CaCu2O4 in I4_1/a, No. 88; DFT-HSE06; theoretical minimum direct band gap 2.31 eV
InS in P6_3/mmc, No. 194; r2SCAN+rVV10; r2SCAN-BTE κ_l ∥ a at 300 K 15.64 W/m-K; lattice contribution to the thermal conductivity along b at 300 K (Boltzmann transport, r2SCAN meta-GGA) 15.64 W/m-K; κ_ph ∥ c (300 K, BTE, r2SCAN) 2.20 W/m-K; κ-weighted median phonon MFP (r2SCAN, BTE, 300 K) 80.2 nm; isotopically pure average lattice thermal conductivity at 300 K (r2SCAN, BTE) 11.25 W/m-K; proportion of heat-carrying phonon scattering due to four-phonon interactions in an r2SCAN BTE calculation at 300 K 15.6 %
Y3AlC in Pm-3m, No. 221; r2SCAN+rVV10; G-modulus 71 GPa; Young's modulus of elasticity 166 GPa
Y2Ir3Si in R-3m; phonons alone in r2SCAN, at 300 K; electron λ_mfp (300 K, r2SCAN) 4.1 nm
K2PdAs2 in Cmcm, No. 63; Boltzmann equation in r2SCAN; coherence fraction κ_C/(κ_P + κ_C) at 300 K from r2SCAN BTE calculations 12.91 %; max-to-min anisotropy ratio of the phonon thermal conductivity at 300 K from r²SCAN BTE calculations 1.47; lowest directional κ_L at 300 K (r2SCAN, phonon BTE) 0.69 W/m-K; mean phonon Γ/ω (r2SCAN, 300 K) 5.0 %; avg. lattice thermal conductivity (LTC) at 300 K with the r2SCAN meta-GGA 0.797 W/m-K
Al2SnTe in I-42d; DFT-r2SCAN; V/N 30.3 A^3/atom
Ba5Ti2N6 in P-1, No. 2; HSE06+D3; ΔE_f -1.22 eV/atom
Ca3MnO4 in C2/m, No. 12; r2SCAN+U (remark: without scattering by spins); lattice thermal conductivity along the a axis at 300 K from the Boltzmann transport equation with r2SCAN+U 4.93 W/m-K; κ_lat,b (300 K, BTE, r²SCAN+U) 6.45 W/m-K; c-axis lattice thermal conductivity at 300 K from the Boltzmann transport equation with r2SCAN+U 4.68 W/m-K; lattice thermal conductivity along the most conductive direction at 300 K (BTE, r2SCAN+U) 6.45 W/m-K; orientation-averaged κ_ph at 300 K with all elements monoisotopic (Boltzmann transport, r2SCAN with a Hubbard U correction) 5.39 W/m-K
LuHgIn in P-62m, (0001) surface; DFT-r2SCAN; γ_surf 0.94 J/m2
Rb2HgSnTe4 in I-42m, No. 121; DFT-HSE06; theoretical bandgap 1.41 eV
Ca2Ni7P4 in Pmn21; DFT-r2SCAN; spectral bandwidth of optical hyperbolicity 0.00 eV; metric chroma (C*) 11; CIELAB lightness 76; CIELAB red–green component 0.00; yellowness (b*) 11; minimum plasma frequency over polarization directions 1.34 eV
Sc2GaSn3 in Amm2, No. 38; DFT-r2SCAN; total magnetic moment per atom 0.00 Bohr magnetons per atom